Simulation summary

fcc Rh Σ3(112)[1-10] symmetrical tilt grain boundary with Cl solute (segregation site: most compressed Rh, boundary area per solute atom = 0.71 nm²) was studied in DFT-r2SCAN (remark: this method missed its lab check), where its energy of the segregated solute minus that of the solute on a substitutional site in bulk Rh equals -0.16 eV.